Task: estimate the hybrid DFT (HSE06) result for Y on Al's site next to interstitial N in wurtzite AlN (P63mc) (charge 0, spin 1/2, about Cs symmetry, nucleus: Al with 4 N at 1.85 to 1.90 Å, 4.41 Å from the atom with the most spin, mean of 2 alike).
Answer: e²qQ/h of ²⁷Al 2.77 MHz, asymmetry parameter of the electric-field-gradient (EFG) tensor 0.79, integrated spin magnetization in the atom's Voronoi volume 0.001 electrons and l = 1 component of the spin population in the atom's PAW sphere 0.001 electrons

Q: What does hybrid DFT (HSE06) give for a pair made of a C substitutional on O and a F substitutional on O in alpha-Al₂O₃ (R3̄c) (charge +1, spin 1, about C1 symmetry, nucleus: Al with 4 O at 1.80 to 1.91 Å, 1 F at 1.97 Å and 1 C at 2.09 Å, 2.09 Å from the atom with the most spin) (remark: the ground state is unsure)?
A: The e²qQ/h of ²⁷Al is 9.95 MHz, the asymmetry parameter of the electric-field-gradient (EFG) tensor is 0.34, the integrated spin magnetization in the atom's Voronoi volume is 0.075 electrons, the N_s↑ − N_s↓ in the atom's PAW sphere is 0.010 electrons, the l = 1 component of the spin population in the atom's PAW sphere is 0.025 electrons and the d-orbital spin population in the atom's PAW sphere is 0.017 electrons.